Simulation summary

We ran WC on W3Ru4Ti (I4/mmm) and found that its calculated energy gap is 0.00 eV.

We ran HSE06 on BaPtO3 (Cmcm) and found that its formation enthalpy is -1.48 eV per atom.

When YTiPt6 (P4/mmm) is calculated with AM05, the electronic density of states near the Fermi level (within about 0.2 eV) is 0.497 states/eV per atom.

We ran PBEsol on Nb2BiS6 (C2/m) (under biaxial strain of -1% in the (001) plane) and found that its V/N is 22.3 Å³/atom.

When Re3Ir (Pm-3m) is calculated with SCAN, the calculated energy gap is 0.00 eV.

When Ga5NAs3Sb (R3m) is calculated with r²SCAN, the lattice parameter along the a axis is 3.930 Å, the c is 48.43 Å, the density is 5.454 g/cm^3 and the avg. NN distance r_NN is 2.327 Å.

When CsCuSe (P63/mmc) (using the TlCuSe cell parameters) is calculated with r²SCAN, the compression modulus is 77 GPa.

When Mo5Al2C2N (R-3m) (using the Ti5Al2C2N cell parameters) is calculated with r²SCAN+rVV10, the electronic density of states near the Fermi level (within about 0.2 eV) is 0.748 states/eV per atom.